DFT results

At the PBE+D3(BJ) level, ScSb$_3$SeTe$_5$ (space group Cm, No. 8) shows an average nearest-neighbor distance at the 3-coordinate Sc site of 2.741 Å.